{"compound": "Bi2SbGaS6", "space_group": "R3m, #160", "system": "at 6 GPa", "method": "HSE06+D3(BJ)", "remark": "doubtful: the gap is so narrow that the bands may be inverted", "electron effective mass [electron masses]": 0.21}
{"compound": "Mo3Co4Sn2", "space_group": "P-3m1", "system": "+3.38% shear strain between [1-100] and [0001]", "method": "AM05", "density of states within about 0.2 eV of the Fermi level [states/eV per atom]": 1.237, "spin polarisation near the Fermi level [%]": -30.01, "largest spin moment on one atom [μB]": 1.332}